First-principles data

r2SCAN predicts that hexagonal Hf9SV4 in P63/mmc has an electrons per atom (filled shells, Hf 5d) of 3.1, a band centre from the Fermi level (filled shells, Hf 5d) of -1.54 eV, an electrons per atom (filled shells, V 3d) of 3.9, a band centre from the Fermi level (filled shells, V 3d) of -1.03 eV, an electrons per atom (filled shells, S 3p) of 4.5 and a band centre from the Fermi level (filled shells, S 3p) of -6.15 eV.
r2SCAN predicts that tetragonal Mn5TaTi4 in P4/mmm has an electrons per atom (filled shells, Ti 3d) of 3.0, a band centre from the Fermi level (filled shells, Ti 3d) of -1.74 eV, an electrons per atom (filled shells, Ta 5d) of 4.1, a band centre from the Fermi level (filled shells, Ta 5d) of -2.61 eV, an electrons per atom (filled shells, Mn 3d) of 5.9 and a band centre from the Fermi level (filled shells, Mn 3d) of -1.84 eV.
r²SCAN+rVV10 predicts that C8H8O2 in P-1 has an electrons per atom (filled shells, C 2p) of 2.7, a band centre from the valence band top (filled shells, C 2p) of -4.31 eV, an electrons per atom (filled shells, H 1s) of 0.7, a band centre from the valence band top (filled shells, H 1s) of -5.18 eV, an electrons per atom (filled shells, O 2p) of 4.6 and a band centre from the valence band top (filled shells, O 2p) of -4.09 eV.
r²SCAN+U predicts that monoclinic CuAl2O4 (copper aluminate) in Cm has an electrons per atom (filled shells, Cu 3d) of 9.2, a band centre from the valence band top (filled shells, Cu 3d) of -3.85 eV, an electrons per atom (filled shells, Al 3p) of 0.7, a band centre from the valence band top (filled shells, Al 3p) of -5.05 eV, an electrons per atom (filled shells, O 2p) of 5.2 and a band centre from the valence band top (filled shells, O 2p) of -3.97 eV.
r²SCAN+U predicts that trigonal CoO6PuZn in P-31c has an electrons per atom (filled shells, Zn 3d) of 9.9, a band centre from the valence band top (filled shells, Zn 3d) of -4.68 eV, an electrons per atom (filled shells, Co 3d) of 7.1, a band centre from the valence band top (filled shells, Co 3d) of -2.48 eV, an electrons per atom (filled shells, Pu 6d) of 1.6 and a band centre from the valence band top (filled shells, Pu 6d) of -4.32 eV.
r2SCAN gives Y3PdSn3 in C2/m an electrons per atom (filled shells, Y 4d) of 2.1, a band centre from the Fermi level (filled shells, Y 4d) of -1.96 eV, an electrons per atom (filled shells, Pd 4d) of 9.3, a band centre from the Fermi level (filled shells, Pd 4d) of -3.35 eV, an electrons per atom (filled shells, Sn 5s) of 1.3 and a band centre from the Fermi level (filled shells, Sn 5s) of -7.73 eV.
r²SCAN+rVV10 gives monoclinic C7H5ClO3 in P21/c an electrons per atom (filled shells, C 2p) of 2.6, a band centre from the valence band top (filled shells, C 2p) of -5.32 eV, an electrons per atom (filled shells, H 1s) of 0.6, a band centre from the valence band top (filled shells, H 1s) of -6.76 eV, an electrons per atom (filled shells, O 2p) of 4.7 and a band centre from the valence band top (filled shells, O 2p) of -4.98 eV.
r2SCAN predicts that rhombohedral CaGaPt2 in R-3m has an electrons per atom (filled shells, Pt 5d) of 9.1, a band centre from the Fermi level (filled shells, Pt 5d) of -3.56 eV, an electrons per atom (filled shells, Ga 4s) of 1.3, a band centre from the Fermi level (filled shells, Ga 4s) of -7.17 eV, an electrons per atom (filled shells, Ga 4p) of 2.4 and a band centre from the Fermi level (filled shells, Ga 4p) of -3.90 eV.
r2SCAN predicts that Zr6CoGa2H10 in P-62c has an electrons per atom (filled shells, Ga 4p) of 2.3, a band centre from the Fermi level (filled shells, Ga 4p) of -2.36 eV, an electrons per atom (filled shells, H 1s) of 1.1 and a band centre from the Fermi level (filled shells, H 1s) of -6.55 eV.
r²SCAN+U predicts that triclinic CoFe2MgO24P6Ti3 in P1 has an electrons per atom (filled shells, Co 3d) of 7.2, a band centre from the valence band top (filled shells, Co 3d) of -3.99 eV, an electrons per atom (filled shells, Fe 3d) of 6.2, a band centre from the valence band top (filled shells, Fe 3d) of -4.65 eV, an electrons per atom (filled shells, Ti 3d) of 2.0 and a band centre from the valence band top (filled shells, Ti 3d) of -4.64 eV.
r2SCAN predicts that monoclinic AlMg2Sn in P21/m has an electrons per atom (filled shells, Al 3p) of 2.9, a band centre from the Fermi level (filled shells, Al 3p) of -2.84 eV, an electrons per atom (filled shells, Sn 5s) of 1.6, a band centre from the Fermi level (filled shells, Sn 5s) of -7.86 eV, an electrons per atom (filled shells, Sn 5p) of 3.6 and a band centre from the Fermi level (filled shells, Sn 5p) of -3.16 eV.
r2SCAN predicts that orthorhombic DyGeSn in Cmcm has an electrons per atom (filled shells, Ge 4s) of 1.4, a band centre from the Fermi level (filled shells, Ge 4s) of -8.32 eV, an electrons per atom (filled shells, Ge 4p) of 2.8 and a band centre from the Fermi level (filled shells, Ge 4p) of -2.61 eV.
r2SCAN predicts that tetragonal AuPt9Sn2 in P4/mmm has an electrons per atom (filled shells, Sn 5p) of 2.5 and a band centre from the Fermi level (filled shells, Sn 5p) of -5.24 eV.
r2SCAN gives trigonal Ag8In3La in P3m1 an electrons per atom (filled shells, In 5s) of 1.4, a band centre from the Fermi level (filled shells, In 5s) of -5.07 eV, an electrons per atom (filled shells, In 5p) of 2.3 and a band centre from the Fermi level (filled shells, In 5p) of -2.83 eV.
r2SCAN gives tetragonal CuPt9Sn2 in P4/mmm an electrons per atom (filled shells, Sn 5p) of 2.5 and a band centre from the Fermi level (filled shells, Sn 5p) of -5.23 eV.
r2SCAN gives monoclinic BaCu2Sn2 in C2/m an electrons per atom (filled shells, Ba 5p) of 6.0, a band centre from the Fermi level (filled shells, Ba 5p) of -13.81 eV, an electrons per atom (filled shells, Cu 3d) of 9.8, a band centre from the Fermi level (filled shells, Cu 3d) of -3.15 eV, an electrons per atom (filled shells, Sn 5s) of 1.6 and a band centre from the Fermi level (filled shells, Sn 5s) of -7.19 eV.
r2SCAN gives tetragonal Al4PdTi3 in P4/mmm an electrons per atom (filled shells, Ti 3d) of 3.0, a band centre from the Fermi level (filled shells, Ti 3d) of -1.39 eV, an electrons per atom (filled shells, Pd 4d) of 9.4, a band centre from the Fermi level (filled shells, Pd 4d) of -4.16 eV, an electrons per atom (filled shells, Al 3p) of 2.4 and a band centre from the Fermi level (filled shells, Al 3p) of -3.27 eV.
r²SCAN+rVV10 gives GeO2N in P2/m an electrons per atom (filled shells, Ge 4s) of 0.6, a band centre from the valence band top (filled shells, Ge 4s) of -7.40 eV, an electrons per atom (filled shells, Ge 4p) of 1.0, a band centre from the valence band top (filled shells, Ge 4p) of -4.21 eV, an electrons per atom (filled shells, O 2p) of 5.0 and a band centre from the valence band top (filled shells, O 2p) of -2.36 eV.
r²SCAN+U+rVV10 predicts that monoclinic Cl8Fe2NaSr in C2/m has an electrons per atom (filled shells, Fe 3d) of 5.9, a band centre from the Fermi level (filled shells, Fe 3d) of -5.57 eV, an electrons per atom (filled shells, Cl 3p) of 5.6 and a band centre from the Fermi level (filled shells, Cl 3p) of -2.95 eV.
r2SCAN predicts that orthorhombic Al9Co4Ti11 in Cmmm has an electrons per atom (filled shells, Ti 3d) of 3.0, a band centre from the Fermi level (filled shells, Ti 3d) of -1.89 eV, an electrons per atom (filled shells, Co 3d) of 7.9, a band centre from the Fermi level (filled shells, Co 3d) of -2.44 eV, an electrons per atom (filled shells, Al 3p) of 2.5 and a band centre from the Fermi level (filled shells, Al 3p) of -3.11 eV.
r2SCAN predicts that tetragonal CrGa3Ir4 in P4/mmm has an electrons per atom (filled shells, Cr 3d) of 4.9, a band centre from the Fermi level (filled shells, Cr 3d) of -2.42 eV, an electrons per atom (filled shells, Ir 5d) of 8.1, a band centre from the Fermi level (filled shells, Ir 5d) of -3.62 eV, an electrons per atom (filled shells, Ga 4s) of 1.0 and a band centre from the Fermi level (filled shells, Ga 4s) of -8.61 eV.
r2SCAN predicts that trigonal Eu5Nb4O15 in P-3m1 has an electrons per atom (filled shells, Eu 5d) of 0.8, a band centre from the Fermi level (filled shells, Eu 5d) of -5.65 eV, an electrons per atom (filled shells, Eu 4f) of 6.7, a band centre from the Fermi level (filled shells, Eu 4f) of -0.19 eV, an electrons per atom (filled shells, Nb 4d) of 2.6 and a band centre from the Fermi level (filled shells, Nb 4d) of -6.67 eV.
r2SCAN predicts that rhombohedral CoNi2Sc4Zn in R-3m has an electrons per atom (filled shells, Zn 3d) of 9.9 and a band centre from the Fermi level (filled shells, Zn 3d) of -7.48 eV.
r2SCAN gives tetragonal NbPd2Rh in I4/mmm an electrons per atom (filled shells, Nb 4d) of 4.0, a band centre from the Fermi level (filled shells, Nb 4d) of -3.06 eV, an electrons per atom (filled shells, Rh 4d) of 8.3, a band centre from the Fermi level (filled shells, Rh 4d) of -2.58 eV, an electrons per atom (filled shells, Pd 4d) of 9.2 and a band centre from the Fermi level (filled shells, Pd 4d) of -3.37 eV.
r²SCAN+rVV10 gives NbI3 in C2/m an electrons per atom (filled shells, Nb 4d) of 4.0, a band centre from the valence band top (filled shells, Nb 4d) of -2.67 eV, an electrons per atom (filled shells, I 5p) of 5.2 and a band centre from the valence band top (filled shells, I 5p) of -3.17 eV.
r²SCAN+rVV10 gives rhombohedral Ba4HfS6 in R-3c an electrons per atom (filled shells, Ba 5p) of 6.0, a band centre from the valence band top (filled shells, Ba 5p) of -11.89 eV, an electrons per atom (filled shells, Hf 5d) of 2.6, an electrons per atom (filled shells, S 3p) of 5.2 and a band centre from the valence band top (filled shells, S 3p) of -1.50 eV.
r2SCAN predicts that CaZnGa2Al in I-4m2 has an electrons per atom (filled shells, Zn 3d) of 9.9, a band centre from the Fermi level (filled shells, Zn 3d) of -7.78 eV, an electrons per atom (filled shells, Ga 4s) of 1.2, a band centre from the Fermi level (filled shells, Ga 4s) of -7.12 eV, an electrons per atom (filled shells, Ga 4p) of 2.9 and a band centre from the Fermi level (filled shells, Ga 4p) of -3.00 eV.
r²SCAN+rVV10 predicts that monoclinic Cl4CuRb in C2/c has an electrons per atom (filled shells, Rb 4p) of 6.0, a band centre from the valence band top (filled shells, Rb 4p) of -8.53 eV, an electrons per atom (filled shells, Cu 3d) of 9.2, a band centre from the valence band top (filled shells, Cu 3d) of -2.75 eV, an electrons per atom (filled shells, Cl 3p) of 5.5 and a band centre from the valence band top (filled shells, Cl 3p) of -1.63 eV.
r2SCAN gives tetragonal Ge2InLa in P42mc an electrons per atom (filled shells, In 5p) of 1.7, a band centre from the Fermi level (filled shells, In 5p) of -3.61 eV, an electrons per atom (filled shells, Ge 4s) of 1.4, a band centre from the Fermi level (filled shells, Ge 4s) of -8.23 eV, an electrons per atom (filled shells, Ge 4p) of 2.6 and a band centre from the Fermi level (filled shells, Ge 4p) of -2.86 eV.
r2SCAN gives monoclinic Bi2Li3S6Sc in C2/m an electrons per atom (filled shells, Bi 6s) of 2.0, a band centre from the valence band top (filled shells, Bi 6s) of -9.93 eV, an electrons per atom (filled shells, Bi 6p) of 2.1, an electrons per atom (filled shells, Sc 3d) of 1.6, an electrons per atom (filled shells, S 3p) of 4.9 and a band centre from the valence band top (filled shells, S 3p) of -2.42 eV.
r2SCAN gives La6Au2CN in P21/c an electrons per atom (filled shells, C 2p) of 3.1, a band centre from the Fermi level (filled shells, C 2p) of -1.47 eV, an electrons per atom (filled shells, N 2p) of 4.0 and a band centre from the Fermi level (filled shells, N 2p) of -2.81 eV.
r2SCAN gives orthorhombic BiO7Ru2Y in Imma an electrons per atom (filled shells, Ru 4d) of 5.9, a band centre from the valence band top (filled shells, Ru 4d) of -3.59 eV, an electrons per atom (filled shells, O 2p) of 4.9 and a band centre from the valence band top (filled shells, O 2p) of -4.50 eV.